Computed values

At the r²SCAN level, Mo10B5C [P2] (close pair) shows a d_min(C–C) of 3.566 angstrom.